PtNi₂Ag₃O₆ (C2/m) by r2SCAN+U → average atomic basin volume of silver from Bader analysis 18.2 Å³, average atomic basin volume of nickel from Bader analysis 8.4 Å³, average atomic basin volume of platinum from Bader analysis 12.1 Å³, average atomic basin volume of oxygen from Bader analysis 10.7 Å³